Simulation summary

Crystal, Space group, System, Method, Remark, Result
an O vacancy in amorphous In-Ga-Zn oxide (In:Ga:Zn = 2:1:1), -, 171-atom sample no. 5, HSE06 (relaxed in HSE06), a learned potential made the glass; not checked against measurements, "Em (long-range, from the deepest site), q = +2 1.45 eV"
low-density a-InGaZnO₄ model with ρ = 5.24 g·cm⁻³, -, "O atom (neighbours Ga at 1.80 Å (which has 4 O), Zn at 1.92 Å (4 O), Zn at 1.94 Å (2 O); 2.68 Å from the defect) at an O vacancy (charge 0; the missing O was bonded to 1 Ga and 2 Zn; nearest metals Zn at 1.4 Å, Zn at 1.6 Å, Ga at 1.6 Å, Zn at 3.5 Å and Ga at 3.6 Å)", r2SCAN with a full core hole, such values missed their lab check; a learned potential made the glass, O K-edge absorption onset shift relative to the same atom without the defect -0.13 eV; E_centroid(with defect) − E_centroid(without defect) for the same atom's O K-edge absorption 0.10 eV
aniline adsorbed on bare C54-TiSi2(001), -, "adsorbed without dissociation, 0.64/nm²", r2SCAN+rVV10, "not checked against measurements; the thin slab distorts; the surface is metastable, as it has a lower form; a bond of the surface opens", "E_slab+ads − E_slab − E_ads,free -1.75 eV"
"clean strained-Si (001) surface (2×1, −3.0% in-plane strain)", -, "reaction Te (adatom) + Si (top layer) → Te (top layer) + Si (adatom) (an adatom's exchange into the top layer), slab model with a 2.22 nm² lateral cell", transition-state theory on RPBE//r2SCAN+rVV10, not checked against measurements, "log₁₀ of the first-order rate constant for barrier crossing at 400 °C, in s⁻¹ 0.7; log₁₀ of the first-order rate constant for barrier crossing at 600 °C, in s⁻¹ 3.5; log₁₀ of the first-order rate constant for barrier crossing at 800 °C, in s⁻¹ 5.3; log₁₀ of the first-order rate constant for barrier crossing at 1000 °C, in s⁻¹ 6.5"
single gas-phase pair of neutral F and Ir atoms, -, "lowest state found, referenced to the free atoms", scalar-relativistic Hartree-Fock, "not checked against measurements; lacks spin-orbit coupling, which matters here", potential energy of interaction with the atoms 1.4 Å apart 5.303 eV; potential energy of interaction with the atoms 1.5 Å apart 1.915 eV; potential energy of interaction with the atoms 1.6 Å apart 0.106 eV
BaRh₂P₂, I4/mmm, DFT-r2SCAN optimised crystal structure, PBEsol + Boltzmann transport with a constant mean free path, the same calculation in r2SCAN missed its lab check, Hall carrier density at 295 K from the absolute value of the average Hall coefficient 5.91 ×10²² cm⁻³; μH/λ at 295 K (mean free path λ in nm) 0.785 cm2/V·s
cation-codoped polar orthorhombic HfO₂ containing Lu (12.5% of cation sites) and Nb (12.5% of cation sites), -, "fully relaxed at zero stress, one Hf₂₄Lu₄Nb₄O₆₄ special quasirandom structure, uniform switching path that exchanges the polar and spacer layers", r²SCAN, the same calculation in r2SCAN+rVV10 missed its lab check; another path to the same state is lower; real films switch at far lower fields, "intrinsic coercive field from max. dE/dP along the path, forward switching 12.4 MV/cm; ideal coercive field from the steepest point of the switching energy profile, backward 19.4 MV/cm"
nickel disilicide, Fm3̄m, "unsupported 1.26-nm-thick nanosheet with (100) faces, made, 9 atomic planes thick, silicon outermost on each side", RPBE on rescaled r2SCAN geometries, -, Fermi-level DOS per atom 0.400 states/(eV atom)
zinc blende gallium(III) arsenide, F4̄3m, "vacancy on the gallium sublattice adjacent to yttrium on the gallium site (V_Ga–Y_Ga), minimum-energy geometry along the jump path", r²SCAN, an unsure charge correction; this method missed its lab check, "ΔV_rel (q = -3, EF = EV) 2.1 Å³; relaxation volume in charge state -3 with the Fermi level at the conduction band minimum -51.1 Å³"
molybdenum, Im3̄m, "unsupported 1.37-nm-thick nanosheet with (111) faces, made, number of atomic layers N = 15", PBEsol on rescaled r2SCAN geometries, not checked against measurements, per-atom excess energy E_exc vs. bulk (0 K) 0.476 eV atom⁻¹; effective surface energy γ_eff at 0 K (excess energy per nominal area) 3.37 J m-2
Pca2₁ Hf₀.₅Zr₀.₅O₂ with 6.25% Ge on the cation sites, -, "lattice-matched to the polar phase's (111) plane under -2% biaxial strain, own minimum-energy orientation, cation disorder from a single Hf₁₅Zr₁₅Ge₂O₆₄ SQS", LDA, not checked against measurements, relative energy (polar Pca2_1 film = 0) 0.0 meV per formula unit
amorphous AlOF, -, "reaction Al* + 3 F* + 2 CH4(g) → Al vacancy + AlF(CH3)2(g) + 2 HF(g) at a top Al atom (originally bonded to 4 F and 2 O), reconstructed surface, 1.39 nm² cell", rev-vdW-DF2//r2SCAN+rVV10, r2SCAN+rVV10 missed its lab check on which materials etch; one site of one small amorphous model, net reaction energy per atom removed 8.30 eV